Calculated properties

PBEsol on HSE06 geometries gives Li_Ga-Ca_Ga in GaN (charge -2, spin 1/2, about Cs symmetry, nucleus: Ga with 4 N at 1.90 to 1.96 Å, 1.9 Å from the atom with the most spin, mean of 2 alike) (remark: the isotropic part lacks core polarization) a Fermi contact term for ⁶⁹Ga of -81.7 MHz and a ⁶⁹Ga anisotropic hyperfine parameter b (A∥ = a + 2b) of -1.81 MHz.